Simulation summary

NiIn3O6 (P-1, #2) by r²SCAN+U (remark: the magnetic order is undecided) -> highest magnetic moment on any atom 1.69 μ_B, net magnetization 0.10 T, absolute spin polarisation at the Fermi level 96 %, lowest energy among non-FM spin configurations, referenced to FM 0.0 meV per magnetic atom